Simulation summary

compound & system & functional & remark & negative-ion vertical detachment energy [eV] \\
\hline
gaseous BCl2(NHtBu) & name: (tert-butylamino)dichloroborane & CCSD(T)//ωB97X-D3(BJ) & not checked against measurements; the ion is at best metastable & 1.08 \\
gaseous Co2(CO)8 & name: dicobalt octacarbonyl & r2SCAN-D4//ωB97X-D3(BJ) & not checked against measurements & 2.86 \\